Simulation summary

- cubic RbKZnTe (F-43m): DFT (PBEsol) hole mass (harmonic mean over directions) 0.505 m_e, shear modulus (Hill average) 9.09 GPa, Young's modulus (Hill average) 22.97 GPa, elastic constant C11 23.54 GPa, elastic constant C12 12.54 GPa
- orthorhombic Br3F (Cmc2_1), at 2 GPa: rev-vdW-DF2 hole mass (harmonic mean over directions) 1.597 m_e
- triclinic C18H12F4 (P-1), -1% uniaxial strain parallel to [010]: rVV10 (remark: doubtful) hole mass (harmonic mean over directions) 0.598 m_e
- lanthanum zirconate pyrochlore, +2% (001) biaxial strain, out-of-plane dimension fixed: HLE16 (remark: doubtful) hole mass (harmonic mean over directions) 0.981 m_e
- monoclinic Cs3Tl2GaO6 (C2/m), biaxial ε∥ = +1.5%, (010) plane: r2SCAN meta-GGA (remark: doubtful) hole mass (harmonic mean over directions) 1.829 m_e
- orthorhombic LuInO3 (Cmc2_1): rev-vdW-DF2 (remark: doubtful) hole mass (harmonic mean over directions) 1.658 m_e
- YScSe2O6F2 (Pm), +0.8% biaxial strain in the (010) plane: DFT (PBEsol) hole mass (harmonic mean over directions) 1.852 m_e, energy relative to the unstrained cell 0.859 meV/atom, mean in-plane stress, positive in tension 1.258 GPa
- rhombohedral CsFeF6 (R-3m): DFT (PBEsol) hole mass (harmonic mean over directions) 5.140 m_e, shear modulus (Hill average) 5.97 GPa, Young's modulus (Hill average) 15.86 GPa, elastic constant C11 27.64 GPa, elastic constant C12 11.61 GPa, elastic constant C13 6.46 GPa